Within PBEsol ΔSCF on r²SCAN+rVV10 geometries, a surface W atom (bonded to 10 W, and to N of the adsorbate; 0.1 Å above the adsorbate-free surface's top heavy atom) beside intact adsorbed NEt3 on pristine tungsten (110) substrate (coverage 0.88 × 10¹⁴ cm⁻²) (remark: its lab check passed, but had no case like this) is found to have a W 4f7/2 BE (vs. EF, one-point calibration to experiment) of 31.30 eV and a W 4f7/2 binding energy shift relative to the substrate peak of -0.09 eV.